Relaxed structures from a DFT study of NH2 adsorbed on GaAs(100)-(2×2), ending in As dimers with one H each

They can include metastable forms and reference structures, such as a clean host or a free molecule. Learned potentials proposed many of the starting structures, and made any amorphous part.

A slab (As40Ga32H10N, net moment 1 μB), relaxed in r2SCAN+rVV10 with the first 36 atoms held:
83
Lattice="11.2952 0 0 0 11.2952 0 0 0 31" pbc="T T F"
H 3.93 3.989 5
H 10.189 4.482 5
H 9.578 9.637 5
H 4.541 10.13 5
As 6.582 0.918 6.049
As 1.889 1.906 6.049
As 0.935 6.565 6.049
As 7.537 7.554 6.049
As 3.645 3.647 6.444
As 10.473 4.824 6.444
As 9.293 9.295 6.444
As 4.826 10.472 6.444
Ga 2.819 0.202 7.573
Ga 5.653 2.621 7.573
Ga 0.199 2.83 7.589
Ga 2.625 5.642 7.589
Ga 8.466 5.85 7.573
Ga 0.005 8.269 7.573
Ga 5.846 8.477 7.589
Ga 8.273 11.289 7.589
As 9.883 1.412 8.899
As 7.059 4.236 8.864
As 4.236 7.059 8.899
As 1.412 9.883 8.864
As 4.236 1.412 9.125
As 9.883 7.059 9.125
As 1.412 4.236 9.158
As 7.059 9.883 9.158
Ga 0 0 10.434
Ga 5.648 0 10.434
Ga 2.824 2.824 10.434
Ga 8.471 2.824 10.434
Ga 0 5.648 10.434
Ga 5.648 5.648 10.434
Ga 2.824 8.471 10.434
Ga 8.471 8.471 10.434
As 7.018 1.462 11.849
As 4.284 4.197 11.848
As 9.858 4.268 11.837
As 9.932 9.844 11.834
As 4.194 9.9 11.839
As 1.445 1.387 11.854
As 7.074 7.02 11.854
As 1.373 7.107 11.858
Ga 8.492 0.005 13.109
Ga 2.844 5.653 13.134
Ga 0.017 2.861 13.17
Ga 5.583 8.429 13.172
Ga 8.469 5.622 13.342
Ga 2.821 11.268 13.346
Ga 5.653 2.844 13.4
Ga 11.292 8.503 13.391
As 7.052 9.875 14.433
As 9.893 1.417 14.472
As 1.454 4.277 14.542
As 4.194 7.014 14.58
As 4.236 1.369 14.823
As 9.837 7.066 14.813
As 7.104 4.235 14.86
As 1.409 9.924 14.859
Ga 11.268 0.247 16.09
Ga 8.509 2.583 16.08
Ga 2.66 2.82 16.093
Ga 0.159 5.675 16.08
Ga 5.66 5.816 16.123
Ga 2.798 8.299 16.122
Ga 8.225 8.504 16.057
Ga 5.885 11.254 16.05
As 10.492 3.65 17.228
As 4.832 9.281 17.231
As 9.29 10.47 17.208
As 4.165 4.301 17.36
As 7.542 0.911 17.608
As 0.939 1.915 17.624
As 6.579 7.55 17.623
As 1.219 7.221 17.659
H 5.106 3.341 18.084
N 2.398 5.979 18.533
H 9.605 10.121 18.644
H 10.151 3.967 18.669
H 4.547 9.65 18.67
H 1.856 5.306 19.068
H 3.002 6.47 19.185

A slab (As40Ga32H10N, net moment 1 μB), relaxed in r2SCAN+rVV10 with the first 36 atoms held:
83
Lattice="11.2952 0 0 0 11.2952 0 0 0 31" pbc="T T F"
H 3.93 3.989 5
H 10.189 4.482 5
H 9.578 9.637 5
H 4.541 10.13 5
As 6.582 0.918 6.049
As 1.889 1.906 6.049
As 0.935 6.565 6.049
As 7.537 7.554 6.049
As 3.645 3.647 6.444
As 10.473 4.824 6.444
As 9.293 9.295 6.444
As 4.826 10.472 6.444
Ga 2.819 0.202 7.573
Ga 5.653 2.621 7.573
Ga 0.199 2.83 7.589
Ga 2.625 5.642 7.589
Ga 8.466 5.85 7.573
Ga 0.005 8.269 7.573
Ga 5.846 8.477 7.589
Ga 8.273 11.289 7.589
As 9.883 1.412 8.899
As 7.059 4.236 8.864
As 4.236 7.059 8.899
As 1.412 9.883 8.864
As 4.236 1.412 9.125
As 9.883 7.059 9.125
As 1.412 4.236 9.158
As 7.059 9.883 9.158
Ga 0 0 10.434
Ga 5.648 0 10.434
Ga 2.824 2.824 10.434
Ga 8.471 2.824 10.434
Ga 0 5.648 10.434
Ga 5.648 5.648 10.434
Ga 2.824 8.471 10.434
Ga 8.471 8.471 10.434
As 1.456 1.363 11.845
As 4.27 4.209 11.831
As 9.822 4.286 11.836
As 7.091 7.021 11.847
As 9.935 9.839 11.83
As 4.188 9.912 11.846
As 7.013 1.47 11.85
As 1.377 7.112 11.855
Ga 8.491 0.002 13.104
Ga 11.278 2.832 13.103
Ga 2.899 5.712 13.158
Ga 5.572 8.405 13.165
Ga 5.643 2.879 13.388
Ga 8.441 5.626 13.398
Ga 0.001 8.498 13.396
Ga 2.825 11.269 13.394
As 1.41 4.267 14.413
As 7.037 9.884 14.41
As 9.907 1.399 14.452
As 4.387 6.903 14.604
As 4.228 1.44 14.857
As 7.039 4.248 14.905
As 9.864 7.066 14.865
As 1.437 9.862 14.897
Ga 8.507 2.604 16.037
Ga 2.585 2.91 16.047
Ga 2.896 8.157 16.027
Ga 8.213 8.526 16.048
Ga 5.884 11.283 16.033
Ga 0.007 0.248 16.074
Ga 0.221 5.617 16.056
Ga 6.018 5.519 16.867
As 10.479 3.629 17.22
As 4.809 9.331 17.201
As 9.301 10.496 17.198
As 3.584 4.854 17.328
As 7.569 0.915 17.592
As 0.942 1.932 17.618
As 1.856 6.598 17.631
As 6.612 7.763 17.747
H 6.779 3.543 18.231
N 7.001 4.532 18.162
H 10.131 3.961 18.65
H 4.447 9.731 18.615
H 9.601 10.137 18.635
H 3.619 4.366 18.762
H 6.92 4.912 19.101

A slab (As40Ga32H10N, net moment 1 μB), relaxed in r2SCAN+rVV10 with the first 36 atoms held:
83
Lattice="11.2952 0 0 0 11.2952 0 0 0 31" pbc="T T F"
H 3.93 3.989 5
H 10.189 4.482 5
H 9.578 9.637 5
H 4.541 10.13 5
As 6.582 0.918 6.049
As 1.889 1.906 6.049
As 0.935 6.565 6.049
As 7.537 7.554 6.049
As 3.645 3.647 6.444
As 10.473 4.824 6.444
As 9.293 9.295 6.444
As 4.826 10.472 6.444
Ga 2.819 0.202 7.573
Ga 5.653 2.621 7.573
Ga 0.199 2.83 7.589
Ga 2.625 5.642 7.589
Ga 8.466 5.85 7.573
Ga 0.005 8.269 7.573
Ga 5.846 8.477 7.589
Ga 8.273 11.289 7.589
As 9.883 1.412 8.899
As 7.059 4.236 8.864
As 4.236 7.059 8.899
As 1.412 9.883 8.864
As 4.236 1.412 9.125
As 9.883 7.059 9.125
As 1.412 4.236 9.158
As 7.059 9.883 9.158
Ga 0 0 10.434
Ga 5.648 0 10.434
Ga 2.824 2.824 10.434
Ga 8.471 2.824 10.434
Ga 0 5.648 10.434
Ga 5.648 5.648 10.434
Ga 2.824 8.471 10.434
Ga 8.471 8.471 10.434
As 4.287 4.194 11.84
As 9.832 4.28 11.839
As 9.932 9.841 11.842
As 4.184 9.924 11.838
As 1.455 1.359 11.85
As 7.018 1.463 11.851
As 7.102 7.01 11.853
As 1.37 7.11 11.853
Ga 11.276 2.819 13.109
Ga 2.844 5.65 13.115
Ga 5.635 8.475 13.116
Ga 8.484 11.294 13.117
Ga 5.645 2.844 13.4
Ga 8.467 5.622 13.402
Ga 0.003 8.498 13.403
Ga 2.828 11.275 13.399
As 1.412 4.234 14.44
As 9.882 1.411 14.469
As 4.234 7.065 14.472
As 7.034 9.909 14.457
As 4.233 1.416 14.87
As 7.053 4.234 14.907
As 9.879 7.064 14.867
As 1.417 9.887 14.905
Ga 11.263 0.24 16.088
Ga 8.501 2.582 16.09
Ga 2.601 2.856 16.085
Ga 0.222 5.602 16.064
Ga 5.61 5.882 16.108
Ga 2.874 8.249 16.103
Ga 8.223 8.515 16.053
Ga 5.855 11.289 16.119
As 10.47 3.643 17.218
As 3.633 4.834 17.212
As 4.846 9.289 17.239
As 9.295 10.468 17.209
As 7.567 0.908 17.63
As 0.916 1.916 17.613
As 1.921 6.532 17.585
As 6.587 7.556 17.619
H 9.62 10.118 18.644
N 4.253 1.3 18.699
H 10.152 3.992 18.654
H 4.514 9.595 18.681
H 4.323 2.308 18.807
H 3.375 1.036 19.134
H 4.998 0.901 19.26

A slab (As40Ga32H10N, net moment 1 μB), relaxed in r2SCAN+rVV10 with the first 36 atoms held:
83
Lattice="11.2952 0 0 0 11.2952 0 0 0 31" pbc="T T F"
H 3.93 3.989 5
H 10.189 4.482 5
H 9.578 9.637 5
H 4.541 10.13 5
As 6.582 0.918 6.049
As 1.889 1.906 6.049
As 0.935 6.565 6.049
As 7.537 7.554 6.049
As 3.645 3.647 6.444
As 10.473 4.824 6.444
As 9.293 9.295 6.444
As 4.826 10.472 6.444
Ga 2.819 0.202 7.573
Ga 5.653 2.621 7.573
Ga 0.199 2.83 7.589
Ga 2.625 5.642 7.589
Ga 8.466 5.85 7.573
Ga 0.005 8.269 7.573
Ga 5.846 8.477 7.589
Ga 8.273 11.289 7.589
As 9.883 1.412 8.899
As 7.059 4.236 8.864
As 4.236 7.059 8.899
As 1.412 9.883 8.864
As 4.236 1.412 9.125
As 9.883 7.059 9.125
As 1.412 4.236 9.158
As 7.059 9.883 9.158
Ga 0 0 10.434
Ga 5.648 0 10.434
Ga 2.824 2.824 10.434
Ga 8.471 2.824 10.434
Ga 0 5.648 10.434
Ga 5.648 5.648 10.434
Ga 2.824 8.471 10.434
Ga 8.471 8.471 10.434
As 4.287 4.193 11.84
As 9.834 4.278 11.837
As 9.934 9.843 11.842
As 4.183 9.926 11.839
As 1.452 1.361 11.853
As 7.018 1.462 11.851
As 7.104 7.008 11.85
As 1.37 7.11 11.853
Ga 8.499 0.014 13.118
Ga 11.265 2.809 13.117
Ga 2.845 5.651 13.114
Ga 5.628 8.464 13.108
Ga 5.655 2.853 13.4
Ga 8.465 5.615 13.398
Ga 0.002 8.496 13.402
Ga 2.822 11.273 13.403
As 1.407 4.234 14.433
As 7.06 9.885 14.431
As 9.854 1.441 14.498
As 4.234 7.06 14.477
As 4.238 1.418 14.869
As 7.056 4.237 14.907
As 9.882 7.054 14.865
As 1.407 9.889 14.907
Ga 11.256 0.254 16.084
Ga 2.593 2.868 16.078
Ga 0.223 5.593 16.069
Ga 5.621 5.875 16.11
Ga 2.865 8.248 16.098
Ga 8.237 8.508 16.054
Ga 5.889 11.262 16.059
Ga 8.472 2.618 16.16
As 10.486 3.636 17.24
As 3.634 4.835 17.212
As 4.838 9.302 17.218
As 9.293 10.464 17.209
As 7.546 0.884 17.632
As 0.935 1.904 17.62
As 1.921 6.531 17.585
As 6.577 7.572 17.609
H 9.611 10.106 18.643
H 10.211 4.003 18.68
N 7.159 4.166 18.697
H 4.521 9.649 18.655
H 6.161 3.994 18.775
H 7.313 5.089 19.091
H 7.611 3.498 19.313

A slab (As40Ga32H10N, net moment 1 μB), relaxed in r2SCAN+rVV10 with the first 36 atoms held:
83
Lattice="11.2952 0 0 0 11.2952 0 0 0 31" pbc="T T F"
H 3.93 3.989 5
H 10.189 4.482 5
H 9.578 9.637 5
H 4.541 10.13 5
As 6.582 0.918 6.049
As 1.889 1.906 6.049
As 0.935 6.565 6.049
As 7.537 7.554 6.049
As 3.645 3.647 6.444
As 10.473 4.824 6.444
As 9.293 9.295 6.444
As 4.826 10.472 6.444
Ga 2.819 0.202 7.573
Ga 5.653 2.621 7.573
Ga 0.199 2.83 7.589
Ga 2.625 5.642 7.589
Ga 8.466 5.85 7.573
Ga 0.005 8.269 7.573
Ga 5.846 8.477 7.589
Ga 8.273 11.289 7.589
As 9.883 1.412 8.899
As 7.059 4.236 8.864
As 4.236 7.059 8.899
As 1.412 9.883 8.864
As 4.236 1.412 9.125
As 9.883 7.059 9.125
As 1.412 4.236 9.158
As 7.059 9.883 9.158
Ga 0 0 10.434
Ga 5.648 0 10.434
Ga 2.824 2.824 10.434
Ga 8.471 2.824 10.434
Ga 0 5.648 10.434
Ga 5.648 5.648 10.434
Ga 2.824 8.471 10.434
Ga 8.471 8.471 10.434
As 4.287 4.194 11.84
As 9.834 4.278 11.838
As 9.934 9.843 11.842
As 4.183 9.926 11.84
As 1.452 1.361 11.853
As 7.017 1.462 11.851
As 7.103 7.008 11.85
As 1.37 7.11 11.853
Ga 8.499 0.014 13.117
Ga 11.266 2.811 13.116
Ga 2.845 5.651 13.115
Ga 5.627 8.464 13.109
Ga 5.655 2.854 13.399
Ga 8.465 5.616 13.398
Ga 0.002 8.496 13.403
Ga 2.822 11.273 13.403
As 1.406 4.235 14.433
As 7.06 9.885 14.431
As 9.856 1.439 14.495
As 4.235 7.059 14.479
As 4.237 1.419 14.868
As 7.056 4.238 14.907
As 9.881 7.055 14.866
As 1.407 9.889 14.907
Ga 11.256 0.254 16.084
Ga 2.593 2.869 16.078
Ga 0.222 5.594 16.069
Ga 5.623 5.875 16.114
Ga 2.866 8.248 16.098
Ga 8.236 8.509 16.056
Ga 5.888 11.264 16.058
Ga 8.475 2.617 16.152
As 10.485 3.635 17.239
As 3.634 4.835 17.213
As 4.837 9.304 17.218
As 9.292 10.467 17.209
As 7.544 0.888 17.63
As 0.934 1.905 17.62
As 1.922 6.531 17.585
As 6.576 7.574 17.612
H 9.609 10.11 18.644
H 10.207 3.998 18.679
N 7.178 4.218 18.711
H 4.52 9.652 18.654
H 6.169 4.168 18.821
H 7.461 5.093 19.142
H 7.564 3.468 19.275
